Simulation summary

crystal, symmetry, method, v_t (polycrystal) [km/s], θ_D^el [K]
Rh6PdCu, No. 5, PET-OMAD-S (machine-learned potential), 3.231, 451.8
CdHg2ZnS4, P1, SevenNet-0 (machine-learned potential), 1.633, 187.2